DFT results

r2SCAN on r2SCAN+rVV10 geometries gives the reaction In-O + H2O → In-OH + H-O of one molecule with one In-O bond in glassy InGaZnO₄ (one reaction site selected for a low transition state, bond length 2.12 Å, 6 O on the attacked In, 1 Zn and 2 In on the leaving O, angles to that bond at O of 116° and 138°) (remark: not checked against measurements; a learned potential made the glass; other bonds change too; the search is unsure in glasses with a metal) an energy of the molecule beside the bond before it reacts (relative to the free gas and the empty glass) of -0.03 eV.

r2SCAN+rVV10 gives the reaction Si-O + H2O → Si-OH + H-O of one molecule with one Si-O bond in methyl-terminated OSG (SiCOH) with Me/Si ≈ 0.33 (Si₃₀C₁₀O₅₅H₃₀ cell) (at one 1.63 Å bond in a bridge with Si–O–Si angle 151°, chosen for an energetically low product, nearest neighbours 3 O and 1 C for the attacked Si and 2 Si for the leaving O) (remark: not checked against measurements; the glass is a bond-switching model) an energy of the molecule beside the bond before it reacts (relative to the free gas and the empty glass) of -0.01 eV.